Calculated properties

| crystal | space group | system | functional | remark | result |
|---|---|---|---|---|---|
| gas-phase reaction PMe2(hmds) → PMe2 + hmds | - | hmds: bis(trimethylsilyl)amido | PBE0-D3(BJ) | not checked against measurements | bond dissociation enthalpy at 298 K 328.7 kJ mol⁻¹; ΔS of reaction at T = 298 K and p = 1 bar 218 J/(mol K) |
| gas-phase reaction TaOI⁻ → TaI + O⁻ | - | - | ωB97M-V//ωB97X-D3(BJ) | not checked against measurements; a ground state's spin is unsure | reaction energy for dissociation at 0 K 8.77 eV |
| interstitial H in amorphous In-Ga-Zn-O with an In:Ga:Zn atomic ratio of 1:1:2 | - | total charge -1, r(H–Zn) = 1.73 Å, r(H–In) = 1.97 Å, r(H···O) = 2.64 Å to the nearest O | r²SCAN | a learned potential made the glass; this method's wavenumbers just missed their lab check | highest H vibrational frequency in the harmonic approximation 1367 cm^-1; Bader charge on H -0.46 e |
| gas-phase dissociative ionization e⁻ + As(OEt) → As⁺ + OEt + 2 e⁻ | - | - | PBE0-D3(BJ)//ωB97X-D3(BJ) | not checked against measurements; an atom's spin-orbit lowering may be too small; a structure keeps a stray imaginary mode | 0 K thermochemical limit for the reaction 12.44 eV |
| p(2×2)-O/Ir(111) (0.25 ML, fcc hollow) | - | C atom (bonded to O, and to Ir of the surface) of intact adsorbed CO, surface coverage 0.98 nm⁻² | r2SCAN on r2SCAN+rVV10 geometries | - | ground-state Bader charge of C 1.04 e; q_Bader(C) with the core hole (hole charge included) 0.33 e; Bader electrons gained by the adsorbate upon core-hole creation (overestimates the charge transfer) 1.07 |
| RuH2 + H → RuH + H2 reaction with all species adsorbed on Ru(0001) | - | - | r2SCAN+rVV10//rev-vdW-DF2 | this method puts whole depositions too far uphill | reaction energy with each species adsorbed separately 0.62 eV |
| B-doped wurtzite GaN with B on 16.7% of cation sites | - | (0001) film, -2% biaxial strain, one Ga40B8N48 SQS, single-domain | r2SCAN+rVV10 | - | clamped-ion piezoelectric coefficient e33 -0.97 C/m2; internal-relaxation part of the piezoelectric stress coefficient e33 0.84 C/m2; unrelaxed-ion elastic constant C33 536 GPa |
| a-GaZnO (Ga:Zn = 5:1) | - | Ga atom (neighbours O at 1.82, 1.83, 1.87 and 1.88 Å; nearest metal Ga at 2.97 Å; 4.37 Å from the defect) at an O vacancy (charge +1; the missing O was bonded to 3 Ga; nearest metals Ga at 1.8 Å, Ga at 1.9 Å, Ga at 2.9 Å, Zn at 3.7 Å and Ga at 3.7 Å) | HSE06 on r2SCAN geometries | not checked against measurements; a learned potential made the glass; this method's Ga and In couplings were 30 to 70% too small in two measured radicals; the isotropic part lacks core polarization; this form is never the stable one in HSE06 | A_iso(⁶⁹Ga) 50.4 MHz; smallest-magnitude principal value of the ⁶⁹Ga hyperfine tensor 47.7 MHz; principal ⁶⁹Ga HFCC (middle in magnitude) 48.0 MHz; ⁶⁹Ga hyperfine principal value (largest in magnitude) 55.5 MHz |
| clean (100) surface of silicon with p(2×2) ordering of buckled dimers | - | O atom (bonded to C; one of 2 alike) of intact adsorbed CoCp(CO)2, surface coverage 0.85 nm⁻² | HSE06 ΔSCF on r2SCAN+rVV10 geometries | its lab check passed, but had no case like this; partly dissociated, with a bond stretched by over 18%; less sure, as electrons probably drifted into a level that the hole pulls down | O 1s BE (vs. E_vac of the adsorbate-free surface, one-point calibration to experiment) 538.60 eV |
| aqueous-phase peracetic acid oxidation of the Si-Ge bond in a SiH(GeH3)(SiH3)-GeH3 cluster representing SiGe | - | 3 additional explicit water molecules, 1 M etchant, single-step oxidation | r2SCAN-D4/SMD//B3LYP-D4 | this method missed its lab check; ωB97M-V's barriers for Ge and SiGe are far above those from measured etch rates | activation free energy at 25 °C (largest rise from the reactants or any earlier minimum) 79.3 kJ mol⁻¹; log10 of the per-bond transition state theory rate in s⁻¹ at 25 °C in 1 M etchant -1.1 |
| B at the coincidence-site interface joining Rh(111) to TiN(001) | - | solute coverage 1 atom per 1.00 nm², 16:11 coincidence cell, 4.3° rotation, TiN strained 2.4% and -0.8% | GGA-PBEsol | the same calculation in r2SCAN missed its lab check; an idealized interface, with no sites tried inside the TiN | change in ideal work of separation per segregant atom, Rice-Wang thermodynamic model, segregant on the Rh fracture surface (negative if embrittling) 0.87 eV |
| polar Pca2₁ HfO2 containing Fe on 6.25% of cation sites together with compensating O-site vacancies on 1.56% of O sites | - | zero external stress, single Hf30Fe2O63 SQS cell, concerted ferroelectric switching by O migration across the cation layers via Pbcm | r2SCAN+rVV10 | - | volume per cation at the transition state 32.33 Å³; theoretical energy gap (at the transition state) 1.8 eV |
| amorphous indium gallium zinc oxide with an atomic ratio of In:Ga:Zn = 1:2:1 | - | In atom (neighbours O at 2.10, 2.16, 2.16, 2.16, 2.27 and 2.28 Å; nearest metal Ga at 3.26 Å; 5.2 Å from the defect) at an O vacancy (charge +1; the missing O was bonded to 1 In and 2 Ga; nearest metals Ga at 1.7 Å, In at 2.0 Å, Ga at 2.4 Å, Zn at 2.7 Å and Ga at 3.6 Å) | LAK on r2SCAN geometries | not checked against measurements; a learned potential made the glass; the isotropic part lacks core polarization; this form is never the stable one in HSE06 | isotropic part of the ¹¹⁵In hyperfine tensor 39.9 MHz; smallest-magnitude eigenvalue of the In-115 hyperfine matrix 37.2 MHz; second-strongest principal hyperfine coupling to the indium-115 nucleus 37.5 MHz; largest-magnitude principal value of the ¹¹⁵In hyperfine tensor 44.9 MHz |
| bare (110)-oriented tungsten surface | - | surface W atom (bonded to 10 W, and to C of the adsorbate; level with the adsorbate-free surface's top heavy atom) beside reacted SiMe3(NHSiMe3) (split into C5H16NSi2 (on W) and CH3 (on W)), surface coverage 0.88 nm⁻² | r2SCAN ΔSCF on r2SCAN+rVV10 geometries | its lab check passed, but had no case like this; other products may be lower | W 4f7/2 BE (vs. EF, one-point calibration to experiment) 31.16 eV; W 4f7/2 BE shift from the substrate signal -0.23 eV; initial-state term of ΔEB(W 4f7/2) relative to the substrate line -0.13 eV; relaxation contribution to the W 4f7/2 chemical shift with respect to the substrate peak -0.10 eV |
| WO3 (amorphous, OH: 4.1 nm⁻², W native oxide model) vs SiO2 (amorphous, OH: 4.1 nm⁻²) | - | initial uptake of tricarbonyl(trimethylenemethane)ruthenium after the inhibitor trimethoxy(propyl)silane (100 Pa; a layer with a one-molecule gap in each cell wherever it stays), at 10 Pa precursor | transition-state theory on HSE06-D3(BJ)//r2SCAN+rVV10 (no better than guessing on published processes) | r2SCAN+rVV10 missed its lab check on sticking probabilities; first steps on ideal surfaces, not a film's selectivity; one patch of a glass that a learned potential made; the limits are for a further step that takes 1 s or no time; the reference surface relaxed to a lower form; the slab has a lower form; this approach missed its lab check on selectivity; uptake on oxidised W is rough | lower-bound estimate of the decadic logarithm of the uptake-rate ratio of oxidised W to SiO2 at 150 °C -2.7; lower-bound estimate of the decadic logarithm of the uptake-rate ratio of oxidised W to SiO2 at 250 °C -4.7; lower-bound estimate of the decadic logarithm of the uptake-rate ratio of oxidised W to SiO2 at 350 °C -6.0; upper limit of lg(R_W,ox/R_SiO2) at T = 150 °C 2.2; upper limit of lg(R_W,ox/R_SiO2) at T = 250 °C 4.0; upper limit of lg(R_W,ox/R_SiO2) at T = 350 °C 5.5 |
| gas-phase dissociation SiH3(dmae) → SiH3 + dmae | - | dmae: 2-dimethylaminoethoxo | ωB97M-V//ωB97X-D3(BJ) | not checked against measurements | BDE at 0 K 4.75 eV |
| EtSH adsorbed on amorphous Al2O3 with 7.2 OH per nm² | - | coverage 0.90 per nm², intact | r2SCAN+rVV10 | one small patch, and a learned potential made the glass; the surface is metastable, as it has a lower form | adsorbate charge state from Bader charge analysis (net charge, electron gain negative) 0.02 e; E_vac(after adsorption) − E_vac(before adsorption) -0.57 eV |
| magnesium- and germanium-codoped wurtzite GaN, with 12.5% and 12.5% of cation sites occupied, respectively | - | no applied stress, one SQS realization with cell contents Ga36Mg6Ge6N48, uniformly poled (one domain) | r2SCAN+rVV10 | not checked against measurements | elastic constant C11 337 GPa; elastic constant C12 128 GPa; elastic constant C13 95 GPa; elastic constant C33 360 GPa; elastic constant C44 91 GPa |
| amorphous In-Ga-Zn oxide (In:Ga:Zn = 10:1:1) | - | O atom (neighbours Zn at 1.94 Å (which has 4 O), Ga at 1.99 Å (5 O), In at 2.19 Å (6 O), In at 2.37 Å (6 O); 1.52 Å from the defect) at an O vacancy (charge +2; the missing O was bonded to 3 In and 1 Zn; nearest metals Zn at 2.1 Å, In at 2.2 Å, In at 2.3 Å, In at 2.3 Å and Ga at 3.4 Å) | LAK ΔSCF on r2SCAN geometries | not checked against measurements; a learned potential made the glass; without the cell's charged background, about 0.2 eV higher per unit of positive charge | O 1s BE shift vs. mean O BE of the defect-free film 0.34 eV |
| InAs (F-43m) with Cd on 3.7% of the In sites (6.6×10²⁰ cm⁻³) | - | periodic array of neutral dopants, at the undoped r2SCAN+rVV10 lattice, no spin-orbit coupling | HSE06 on r2SCAN geometries | not checked against measurements | zone-folding-corrected Fermi velocity ratio vF(doped)/vF(undoped band) 1; spectral weight retained by the unfolded band at EF 95 %; Cd contribution to the band at the Fermi level 2.7 %; Fermi-surface band character from the original atom on the dopant site, before substitution 1.0 % |
| polar orthorhombic (Pca21) Hf0.5Zr0.5O2 with Ti on 6.25% of the cation sites | - | (001) film at 0% biaxial strain, one quasi-random Hf15Zr15Ti2O64 cell | HSE06 on r2SCAN+rVV10 geometries | not checked against measurements | theoretical energy gap (counting any defect levels) 4.7 eV |
| lone Ir ad-atom on Mo(211) | - | - | transition-state theory on PBEsol with r2SCAN+rVV10's prefactor | the same calculation in r2SCAN+rVV10 missed its lab check on barriers | rate constant k_hop(25 °C) per path, second easiest direction 1.1e-18 s⁻¹; rate constant k_hop(100 °C) per path, second easiest direction 1.2e-12 s⁻¹; rate constant k_hop(250 °C) per path, second easiest direction 8.9e-06 s⁻¹; rate constant k_hop(400 °C) per path, second easiest direction 0.058 s⁻¹ |
| gas-phase reaction AuBr → Au + Br | - | - | PBE0-D3(BJ) | - | Au-Br bond distance to the departing ligand in the reactant complex 2.335 Å; total bond order to the leaving ligand (Wiberg-Mayer analysis) 0.91; relaxed force constant of the cleaved bond, before cleavage 220 N/m; q_Bader(leaving ligand) in the reactant -0.26 e; vertical electronic dissociation energy (unrelaxed fragments) 265 kJ mol⁻¹ |
| Ir substituting for one Sc atom at a depth of 0.2 Å in Al/Sc-terminated Al3Sc(111) | - | - | r2SCAN+rVV10 on rescaled rev-vdW-DF2 geometries | the same calculation in rev-vdW-DF2 missed its lab check on pure metals | formation energy of substitutional Ir on the Sc site (referenced to the elemental solids) 0.30 eV; E_seg (vs. equivalent site 4.9 Å deep, negative when this site is preferred) -1.18 eV |
| BaCuBi | P63/mmc | r2SCAN-relaxed structure | r2SCAN + SOC + Boltzmann transport with a constant mean free path | the same calculation in r2SCAN missed its lab check; without dispersion, so weakly bound layers or chains may lie too far apart; its Fermi surface is small, so slight doping could change this greatly; it has a gap, or nearly one, in some functional, so may be no metal; so anisotropic that a polycrystal's value can lie far from the mean | low-field Hall coefficient R0 for H ∥ a at T = 295 K -251 ×10⁻¹⁰ m³/C; RH (ordinary, B → 0, B ∥ c, T = 295 K, negative if electron-like) 67.3 ×10⁻¹⁰ m³/C; directionally averaged low-field Hall coefficient R0 at T = 295 K -145 ×10⁻¹⁰ m³/C |
| clean Cu2O(111) surface | - | ordered monolayer of the thiol C4H10S (R-SH → RS* + H*, R = butyl, H* on a surface anion) | rev-vdW-DF2 | this kind of calculation missed its lab check; a non-stoichiometric surface may be more stable; at one density or more, the molecules pull a cation off the surface, and may etch it; at one density or more, includes a rearrangement of the surface | preferred areal density based on per-molecule energy (3.23 versus 4.84) 3.23 molecules/nm² |
| elementary step SiCH3* + H* → CH4* + Si* on Mo3Si(110) with Si termination | - | - | harmonic transition-state theory on optB88-vdW//rev-vdW-DF2 | the same calculation in rev-vdW-DF2 missed its lab check on barriers | log10 k_fwd (s⁻¹ per site, unit coverages) at 200 °C -5.9; log10 k_fwd (s⁻¹ per site, unit coverages) at 300 °C -2.6; log10 k_fwd (s⁻¹ per site, unit coverages) at 400 °C -0.3; log10 of the backward rate constant in site⁻¹ s⁻¹ at 300 °C and unit coverages -6.0 |
| InGaZnO4 (amorphous, low density, 5.24 g/cm³) | - | O atom (neighbours Zn at 1.95 Å (which has 4 O), In at 2.05 Å (5 O), In at 2.07 Å (5 O)), non-defective cell, melt-quench realization 1 | HSE06 ΔSCF on r2SCAN geometries | not checked against measurements; a learned potential made the glass | O 1s BE shift vs. mean O BE of the defect-free film -0.57 eV |
| InP | F-43m | 90-degree Shockley partial, Burgers vector 1/6⟨112⟩, line along ⟨110⟩, glide plane (111), core structure: glide set, with the single-period reconstruction, dipole array with cores 20 Å apart | dielectric-dependent r2SCAN hybrid on r2SCAN geometries | not checked against measurements | total energy per unit length of dislocation line, E_core + Eel + ESF, In/P core average 0.532 eV/Å |
| overall reaction IrCl(CO)3 (g) + 2Al(CH3)3 (g) → IrAl (s) + Al(CH3)2Cl (g) + 3CO (g) + 4CH3 (g) | - | - | ωB97M(2) with measured sublimation enthalpies and rev-vdW-DF2's formation energy of the solid | the same calculation in ωB97M-V missed its lab check | ΔH_rxn(298 K) 5.78 eV |
| GaP(001)-2×2:H | - | reaction InCH3(g) + H* → InH(CH3)* (insertion in a surface bond) at a surface P atom, dimers with one H each, 1.18 nm² simulation cell | r2SCAN+rVV10 | - | length of the newly formed In-P bond in the product 2.64 Å; length of the newly formed In-H bond in the product 1.73 Å |
| gaseous Rh(SiH3) | - | name: (silyl)rhodium | r2SCAN-D4//ωB97X-D3(BJ) | the singlet is spin-contaminated, so the true gap may differ much | singlet energy relative to the triplet (without ZPE) 0.27 eV |